Simulation summary

## Au$_3$Pt (I4/mmm)
r2SCAN results
unscreened free-carrier plasma energy ħω_p: 6.91 eV
minimum unscreened plasma energy over polarizations: 6.66 eV
lowest volume plasmon energy E$_p$: 23.10 eV
−Re(ε)/Im(ε) at a wavelength of 633 nm: 0.39
solar absorptance of an opaque sample: 33 %
T$_{lum}$ (film thickness 10 nm): 27 %